DFT results

Crystal	Symmetry	Theory	Result
Al1 Ca2 Ge2	P4/mbm	r²SCAN	unscreened plasma energy of free electrons 3.60 eV; least unscreened plasma energy over polarisations 3.16 eV; lowest plasmon 14.02 eV; sunlight absorbed by an opaque piece 49 %; daylight through a 10 nm film 24 %; width of hyperbolic range 0.24 eV
Mg1 Mo1 N4 Zn2	I-42m	r²SCAN	energy above hull 12 meV/atom; cohesive energy 4.24 eV/atom; density 5.18 g/cm³
Zr3Pd2Zn4	Cccm	r²SCAN	unscreened plasma energy of free electrons 3.75 eV; least unscreened plasma energy over polarisations 2.26 eV; lowest plasmon 14.24 eV; plasmonic quality −ε1/ε2 at 633 nm 0.37; sunlight absorbed by an opaque piece 37 %; daylight through a 10 nm film 20 %
Ga1 Ir2 Sc1	P4/mmm	r²SCAN	field gradient Vzz (Sc) -1.28 ×10²¹ V/m²; field gradient's asymmetry (Sc) 0.00; quadrupole coupling size (Sc) 6.83 MHz; highest NQR line (Sc) 1.46 MHz; field gradient Vzz (Ga) 2.26 ×10²¹ V/m²; field gradient's asymmetry (Ga) 0.00
Mn1 Sn2 Ta6	P-62m	r²SCAN	nearest neighbours (Ta–Mn) 2.49 Å; nearest neighbours (Ta–Sn) 2.86 Å
Ca1 O8 Re2	P-3m1	r2SCAN+rVV10	mean electron effective mass 2.10 m_e
Sm2GeB2O8	Pbcn	r²SCAN	quadrupole coupling size (B) 0.601 MHz; highest NQR line (B) 0.306 MHz
Cr1 Fe2 V6	P-3m1	r²SCAN	absorption of a small sphere in water (400 to 700 nm) 10 μm²/μm³; absorption of a small sphere in water (700 to 1350 nm) 3.7 μm²/μm³
Cl6 Np1 Rb2	Fm-3m	r2SCAN+U	formation energy -2.23 eV/atom
C13H13N3O3	P-1	r2SCAN+rVV10	mean Bader basin volume (C) 9.5 Å³; mean Bader basin volume (H) 6.3 Å³; mean Bader basin volume (O) 15.7 Å³; mean Bader basin volume (N) 11.1 Å³
Cl1 Cs1 H6 N2	C2/c	r2SCAN+rVV10	hole density of states mass 12 m_e; effective density of valence states at 300 K 1.1e+21 per cm³; distance to the next valence band 0.00 eV
C14H18Ag2Br4N2	P21/c	r2SCAN+rVV10	bulk modulus 13 GPa
tetragonal AgTaO3	-	r²SCAN	formation energy -2.23 eV/atom
Mg3SnTe4	I-42m	r2SCAN+rVV10	electron mass (in the ab plane) 0.41 m_e; electron mass (along c) 1.3 m_e
Li2 Sn5	P4/mbm	r²SCAN	interband ε2 (3 eV) 3.1; interband ε2 (5 eV) 6.4
Co5 Ir1	Cmmm	r²SCAN	log moment slope with log volume 0.61; hydrostatic bulk modulus 209 GPa